Within r2SCAN+U+rVV10, Cl6 Fr4 Mn1 (I4/mmm) is found to have a bulk modulus of 20 GPa.

Ta2NiH3 (Fd-3m) was studied in r2SCAN meta-GGA, where its bulk modulus equals 188 GPa.